Crystal & Symmetry & System & Theory & Remark & Result \\
\hline
BeZn₃Te₄ & P-4m2 & -1.2% (100) biaxial strain & r²SCAN & without LO-TO splitting & ω_max(Γ) 461 cm⁻¹ \\
VTa₂Nb₂ & C2/m & - & GGA-PBEsol & - & ΘD (elastic) 265.1 K \\
VGeP & I4mm & - & HSEsol & without LO-TO splitting & ω_max(Γ) 368 cm⁻¹ \\
Cs2La2SSe3 & P3m1 & - & r2SCAN+D3(BJ) & - & hole effective mass (harmonic mean over directions) 0.934 mₑ \\
stannite-type CuZn₂InS₄ & - & +1.6% strain applied along the [110] axis & r²SCAN & without LO-TO splitting & ω_max(Γ) 333 cm⁻¹ \\
germanium-III & - & - & HSE & - & theoretical band gap Eg 0.97 eV \\
dihafnium nitride & R-3m & - & BLYP & - & volume per atom 16.1 Å3/atom \\
NaAlSe₂O₈ & C2/m & - & SevenNet-0 (machine-learned potential) & - & volume per atom 13.6 Å3/atom \\